In experiments on Ti2O3 (R-3c), the cohesive energy is 6.641 eV per atom (heats of formation). In experiments on Ti2O3 (trigonal, R-3c), the density is 4.6 g/cm³. Calculations on Ti2O3 [Immm] with r²SCAN yield a D_calc of 4.55 g/cm3, an E_hull (compound itself excluded from the hull) of -18 meV/atom, a cohesion energy of 6.74 eV per atom and a density of states at the Fermi energy of 0.49 per eV per atom.
Calculations on Na2Hf2Al6C7 [P-3m1] with r²SCAN yield a ΔH_f of -0.30 eV per atom.
Calculations on Ca3SnS4 [I4132] with r2SCAN+rVV10 yield a net magnetic moment μ of 0.00 μB/atom.
With r2SCANh, we obtain for Zn15Ti16OsO48 [R3] a net magnetic moment μ of 0.00 μB/atom.
Calculations on BaGd2O4 [Pnma] with r²SCAN yield an elongation of the Wulff polyhedron of 1.1, a flatness of the minimum-surface-energy crystal shape of 1.09, a fractional area of the dominant set of symmetry-equivalent faces on the Wulff polyhedron of 23 %, a Wulff-averaged surface energy of 1.01 J/m^2, a formation energy E_f of 5 nm NPs of -3.348 eV per atom and a particle sphericity from the Wulff construction of 0.93.
With r²SCAN, we obtain for Ni13Ir3 [Amm2] an incompressibility of 234 GPa.
Calculations on the (001) surface of TiNiRh2 [Cmcm] with r²SCAN yield a surface energy γ of 2.22 J/m^2.
With r²SCAN, we obtain for Sc2ON [I41/amd] a D_calc of 4.46 g/cm3, an E_hull (compound itself excluded from the hull) of -3 meV/atom, a cohesion energy of 6.68 eV per atom and a density of states at the Fermi energy of 0.26 per eV per atom.
With r2SCAN+rVV10, we obtain for the (121) surface of AgInSnSe2S2 [Imma] (remark: perhaps lowered by a distortion) a surface energy γ of 0.54 J/m^2.
Calculations on the (100) face of Tb6InSi2 [Immm] with r²SCAN yield an E_vac − E_F of 3.07 eV.
Measurements on SiC (cubic, beta, F-43m) find a formation enthalpy of -65.3 kJ/mol, or -0.338 eV/atom (298.15 K). With r²SCAN, we obtain for SiC [Pbam] a ΔH_f of -0.26 eV per atom.
With r²SCAN, we obtain for the (01-15) face of Ge3Te2O12 [R-3] a surface energy γ of 1.05 J/m^2.